According to DFT (PBEsol), MoPd<sub>4</sub> in No. 166 (biaxially strained by -1.5% in the (0001) plane) has a lowest zone-center optical phonon frequency (negative if imaginary) of 55.99 cm^-1.